{"formula": "TlGeI3", "sg": "Pnma", "case": "(010) surface, 4.3 Å thick layer", "xc": "PET-OMat-S (machine-learned potential)", "surface energy [J/m²]": 0.1}
{"formula": "NbW4Mo", "sg": "P3m1", "case": "(11-20) surface, 9.0 Å thick layer", "xc": "HSE06", "remark": "doubtful: it includes the strain energy of another functional's geometry", "surface energy [J/m²]": 3.5}
{"formula": "Sc3RuGa2Al3", "sg": "P-62m", "case": "(10-10) surface, 5.7 Å film", "xc": "HSE06", "remark": "doubtful: it includes the strain energy of another functional's geometry", "surface energy [J/m²]": 1.7}
{"formula": "Pb7S5Se2", "sg": "P-1", "case": "(010) surface, 8.5 Å film", "xc": "SG4", "remark": "doubtful: it includes the strain energy of another functional's geometry", "surface energy [J/m²]": 0.4}
{"formula": "antifluorite dilithium sulfide", "case": "(110) surface, 16.0 Å thick layer", "xc": "vdW-DF", "remark": "doubtful: it includes the strain energy of another functional's geometry", "surface energy [J/m²]": 0.7}
{"formula": "CsLiPbSe2", "sg": "C2/m", "case": "(001) surface, 9.8 Å thick layer", "xc": "r2SCAN", "surface energy [J/m²]": 0.1}
{"formula": "ordered MgSn0.5Si0.5P2", "sg": "I-4", "case": "(100) surface, 14.5 Å thick layer", "xc": "r2SCAN", "surface energy [J/m²]": 1.1}
{"formula": "MgFe6Ge6", "sg": "P6/mmm", "case": "(10-11) surface, 7.5 Å thick layer", "xc": "r2SCAN", "remark": "doubtful", "surface energy [J/m²]": 1.3}
{"formula": "CoNi3", "sg": "R-3m", "case": "(11-20) surface, 7.3 Å film", "xc": "PBEsol", "surface energy [J/m²]": 2.8}
{"formula": "NaBa2O6I", "sg": "Fm-3m", "case": "(110) surface, 8.8 Å thick layer", "xc": "PBEsol", "surface energy [J/m²]": 0.8}
{"formula": "Ag4Cu", "sg": "R-3m", "case": "(10-11) surface, 9.8 Å film", "xc": "HSE12s", "remark": "doubtful: it includes the strain energy of another functional's geometry", "surface energy [J/m²]": 0.9}
{"formula": "BaMnN3", "sg": "Cmcm", "case": "(100) surface, 4.2 Å thick layer", "xc": "HSE06", "remark": "doubtful: it includes the strain energy of another functional's geometry", "surface energy [J/m²]": 0.7}
{"formula": "Ti2CAs", "sg": "R-3m", "case": "(11-20) surface, 6.3 Å thick layer", "xc": "HSE06", "remark": "doubtful: it includes the strain energy of another functional's geometry", "surface energy [J/m²]": 2.0}
{"formula": "YSc2Ni3", "sg": "P4/mmm", "case": "(110) surface, 6.8 Å thick layer", "xc": "r2SCAN", "surface energy [J/m²]": 1.3}
{"formula": "MnAg3Se4", "sg": "I-42m", "case": "(100) surface, 5.8 Å film", "xc": "r2SCAN+rVV10", "remark": "doubtful: it includes the strain energy of another functional's geometry", "surface energy [J/m²]": 0.5}
{"formula": "V5Ru2Fe", "sg": "I4/mmm", "case": "(100) surface, 4.1 Å thick layer", "xc": "SevenNet-0 (machine-learned potential)", "surface energy [J/m²]": 2.1}